Calculated properties

With DFT-r2SCAN, we obtain for Y5Mg [P4/mmm] a resistivity times mean free path along worst axis of 113 ×10⁻¹⁶ Ω m².

Calculations on Na3B20 [Cmmm] with DFT-r2SCAN yield a resistivity times mean free path along worst axis of 62.2 ×10⁻¹⁶ Ω m².

With DFT-r2SCAN, we obtain for LaRuZn [P21/c] a resistivity times mean free path along worst axis of 39.6 ×10⁻¹⁶ Ω m².

With DFT-r2SCAN, we obtain for LaRh2PdGa4 [R-3m] a resistivity times mean free path along worst axis of 28.8 ×10⁻¹⁶ Ω m².

Calculations on Ta3Ir4Al [P4/mmm] with DFT-r2SCAN yield a resistivity times mean free path along worst axis of 13.8 ×10⁻¹⁶ Ω m².

With DFT-r2SCAN, we obtain for MoCo3Al2 [P4/mmm] a resistivity times mean free path along worst axis of 23.0 ×10⁻¹⁶ Ω m².

With r2SCAN+U, we obtain for BaMn2Ru4O11 [C2/c] a resistivity times mean free path along worst axis of 85.6 ×10⁻¹⁶ Ω m² and a spin polarisation of current of 100 %.

With DFT-r2SCAN, we obtain for Sr3LaIr8 [R3m] a resistivity times mean free path along worst axis of 19.8 ×10⁻¹⁶ Ω m² and a spin polarisation of current of 23 %.